First-principles data

Task: estimate the DFT-HSE06 result for BaSrCa2Sb2O [I4mm] (-2.4% biaxial strain in the (001) plane).
Answer: strain normal to the (001) plane 1.954 %

Q: What does DFT-HSE06 give for orthorhombic cesium titanium selenide (Cs$_{2}$TiSe$_{3}$) [Cmcm] (-1% biaxial strain in the (010) plane)?
A: The lowest optical phonon at the zone centre (negative if imaginary) is 25.52 cm⁻¹.

Q: What does HISS give for cubic intermetallic InSnCu$_{4}$ [F-43m]?
A: The density of states within about 0.2 eV of the Fermi level is 0.191 states/eV per atom.

Task: estimate the DFT-r2SCAN result for Ba4S3O [C2/m].
Answer: hole mass (harmonic mean over directions) 0.604 m_e

Task: estimate the DFT-PBEsol result for tetragonal intermetallic Ba$_{2}$SrAu [P4/mmm].
Answer: elastic constant C13 10.86 GPa, elastic constant C33 26.08 GPa, elastic constant C44 9.46 GPa, Drude plasma energy (mean over directions) 2.827 eV, Drude plasma energy (in the basal plane) 2.912 eV and Drude plasma energy (along c) 2.648 eV

Task: estimate the MACE-MPA-0 (machine-learned potential) result for In3SnPb2Sb3 [R3].
Answer: transverse speed of sound in a polycrystal 1.171 km/s and elastic Debye temperature 123.8 K

Q: What does PBEsol+DMFT give for tetragonal zirconium titanium arsenide (ZrTiAs) [I4/mmm]?
A: The largest lasting moment of a d shell in the paramagnet is 0.211 μB, the largest instantaneous moment of a d shell is 1.645 μB and the mass enhancement of the quasiparticles is 1.200.

Q: What does DFT-PBEsol give for tetragonal strontium gallium gold nitride (Sr$_{2}$GaAuN) [P4/mmm]?
A: The density of states within about 0.2 eV of the Fermi level is 0.486 states/eV per atom, the shear modulus (Hill average) is 31.28 GPa, the Young's modulus (Hill average) is 79.55 GPa, the elastic constant C11 is 109.3 GPa, the elastic constant C12 is 23.26 GPa and the elastic constant C13 is 35.16 GPa.

Q: What does r2SCAN+SOC give for hexagonal barium copper silicide (BaCu$_{2}$Si) [P6$_{3}$/mmc]?
A: The energy of formation is -0.30 eV per atom.

Q: What does GAM give for KTlSi [P-6m2]?
A: The volume is 34.1 Å³ per atom.

Task: estimate the DFT-r2SCAN result for rhombohedral BeZn$_{4}$S$_{4}$Te [R3m] (-1.2% uniaxial strain along [11-20]) (remark: without LO-TO splitting).
Answer: top optical phonon 593 cm⁻¹

Task: estimate the DFT-HSE06 result for Sc3Pd2Mg3Si [P-62m].
Answer: lowest optical phonon at the zone centre (negative if imaginary) 84.94 cm⁻¹

Task: estimate the rVV10 result for CaGeCl4 [C2/m].
Answer: volume 26.7 Å³ per atom

Q: What does DFT-r2SCAN give for monoclinic Al$_{3}$InSi$_{2}$S$_{2}$ [C2]?
A: The highest zone-centre vibration of the computed cell is 474.3 cm⁻¹ and the energy of mixing from Al2SiS and In2SiS in the I-42d structure is -4.358 meV/atom.

Q: What does DFT-HSE06 give for orthorhombic scandium gallium aluminum nitride (ScGaAl$_{2}$N$_{4}$) [Cmmm] (-1.5% uniaxial strain along [100]) (remark: without LO-TO splitting)?
A: The top optical phonon is 780 cm⁻¹.

Q: What does DFT-PBEsol give for trigonal zirconium iron oxide (ZrFe$_{5}$O$_{3}$) [P31m] (on the lattice of ZrTi5O3)?
A: The net moment is 1.60 μB per atom.